Simulation summary

Sc5B4N2H2 in R-3m by DFT-r2SCAN -> average volume per atom 10 Å³ per atom
MoTaC in P31m by DFT-r2SCAN -> magnetic moment per atom 0.0 μ_B/atom
perovskite rubidium calcium hydride by DFT-r2SCAN -> ρ$_{calc}$ 2.32 g/cm^3, atomisation energy per atom 2.46 eV/atom
Sn$_6$CdMg$_5$As$_{12}$ in I$\bar{4}$ by DFT-HSE06 -> computed smallest direct gap 0.72 eV, computed energy gap including spin-orbit interaction 0.64 eV
WTi in Pm$\bar{3}$m by DFT-r2SCAN -> magnetic moment per atom 0.0 μ_B/atom
VTiGaBi$_2$O$_9$ in Cm, (010)-oriented surface by r2SCAN+rVV10 -> IE (semilocal DFT) 9.61 eV, E$_{vac}$ − E$_{CBM}$ (semilocal DFT) 7.85 eV
Ti$_2$HfPdS$_6$ in P312, (2$\bar{1}$$\bar{1}$2)-oriented surface by DFT-r2SCAN -> vacuum work function 5.2 eV
Pd$_2$GeIrTe$_2$ in Pnma, (001)-oriented surface by DFT-r2SCAN -> surface energy 0.4 J/m2
Al$_4$GaTi$_2$Ge in C2/m by DFT-PBEsol -> average volume per atom 15 Å³ per atom
Ag2BeSiS4 in Pc by DFT-HSE06 -> computed energy gap 3.6 eV
NiIrSb2 in Pnnm by DFT-r2SCAN -> formation energy per atom -0.3 eV/atom
AlInAs$_2$ in Pca2$_1$ by DFT-r2SCAN -> average volume per atom 25 Å³ per atom
LaCrB4 in Pbam, (100) surface by DFT-r2SCAN -> surface energy 2.2 J/m2
Sn$_4$RhY$_4$ in C2/m by DFT-r2SCAN -> G 40 GPa, tensile modulus 102 GPa
Cu$_2$ZrSi$_2$ in Cmcm by DFT-r2SCAN -> formation energy per atom -0.4 eV/atom
YNbMoAl4 in I-4m2 by DFT-r2SCAN -> average volume per atom 18 Å³ per atom